First-principles data

Crystal  Symmetry  Functional  Result
La3YBi4  Cmmm  DFT-HSE06  theoretical band gap including spin-orbit coupling 0.00 eV
CeCo2Br8  C2/c  r²SCAN+U+rVV10  volume 31.4 A^3/atom
Li3SbS3  Pna2_1  DFT-r2SCAN  ⟨q_Bader⟩(Li) 0.89 e; ⟨q_Bader⟩(Sb) 1.19 e; ⟨q_Bader⟩(S) -1.29 e
BaAu2Sn  R-3m  DFT-r2SCAN  formation enthalpy -0.61 eV/atom
BaPd2Si2  C2/m  DFT-r2SCAN  volume-normalised absorption cross-section of a small spherical particle in water over 400–700 nm 22 μm²/μm³; volume-normalised absorption cross-section of a small spherical particle in water over 700–1350 nm 8.1 μm²/μm³
Mg2IrPt  Fm-3m  DFT-r2SCAN  CIE L* 86; a* (CIELAB colour) -1; color parameter b* 7; chroma (C*ab) 7
GaV2O5  P-1  r²SCAN+U  minimum V–O interatomic distance 1.75 Å; minimum Ga–O interatomic distance 1.80 Å
C24H28LiN8PrS4  I-4  r²SCAN+rVV10 shifted to the HSE06 gap  refractive index n (λ → ∞) 1.81; ion-clamped dielectric constant 3.29; RI at 589 nm 1.88; static electronic birefringence 0.131; birefringence at a wavelength of 589 nm 0.145; constringence 17
MgIr3(SO4)6  R3  DFT-r2SCAN  unscreened plasma frequency 0.36 eV; vF,rms 0.47 ×10⁵ m/s; electrical resistivity times electron MFP 216 ×10⁻¹⁶ Ω m²; plasma frequency along the direction where it is lowest 0.34 eV; largest principal value of ωp 0.39 eV; product of bulk resistivity and mean free path (ρ0λ) along the optimal axis 206 ×10⁻¹⁶ Ω m²
Li4Hf3S8  R-3m  r²SCAN shifted to the HSE06 gap  theoretical blueshift of the absorption onset from the bandgap 0.03 eV; photon energy at which the direct absorption coefficient reaches 10 μm⁻¹ 3.14 eV; direct optical absorption coefficient α at λ = 589 nm 0.00 per μm; ideal solar cell efficiency η (thickness L = 0.5 μm, direct absorption) 18.0 %
MgPd2Al  Fm-3m  DFT-r2SCAN  R at λ = 450 nm 31 %; R at λ = 550 nm 60 %; R at λ = 633 nm 80 %; R at λ = 650 nm 83 %
LaAl12  I4/mmm  DFT-r2SCAN  R at λ = 450 nm 83 %; R at λ = 550 nm 84 %; R at λ = 633 nm 84 %; R at λ = 650 nm 84 %
Pd4CuSb2  P4/mmm  DFT-r2SCAN  hyperbolic window width 0.00 eV; average interband dielectric loss factor ε″ over the 800–2500 nm band 14
YPd3  P6_3/mmc  DFT-r2SCAN  absorptive part of the interband relative permittivity at 0.5 eV 35; absorptive part of the interband relative permittivity at 0.75 eV 25; absorptive part of the interband relative permittivity at 1 eV 22; absorptive part of the interband relative permittivity at 1.25 eV 20; absorptive part of the interband relative permittivity at 1.5 eV 16; absorptive part of the interband relative permittivity at 2 eV 16
Li2Y2Ge3  Cmcm  DFT-r2SCAN  ⟨q_Bader⟩(Li) 0.83 e; ⟨q_Bader⟩(Y) 1.61 e; ⟨q_Bader⟩(Ge) -1.63 e
SrZrF6  Fm-3m  DFT-r2SCAN  electron effective mass m* 5.20 m0